{"compound": "diamond (C)", "system": "pair made of O on a lattice site and Be on a lattice site, net charge -1, electron spin 1/2, roughly Cs local symmetry", "method": "HSE06", "net spin on all the Be atoms [electrons]": 0.00, "net spin on all the C atoms [electrons]": 0.90, "net spin on all the O atoms [electrons]": 0.10}
{"compound": "monoclinic Ga2O3", "system": "Be atom occupying a Ga lattice site, q = +1, S = 1, 4-coordinate Ga site, mean Ga–O distance 1.84 Å, near-C1 symmetry", "method": "PBEsol on HSE06 geometries", "remark": "a lower, rearranged state exists", "net spin on all the Be atoms [electrons]": -0.01, "net spin on all the Ga atoms [electrons]": -0.03, "net spin on all the O atoms [electrons]": 2.04}